First-principles data

MACE-MPA-0 (machine-learned potential) run on Ag2SnTe3 (Cc) finished: lowest zone-center optical phonon frequency (negative if imaginary) = 20.78 1/cm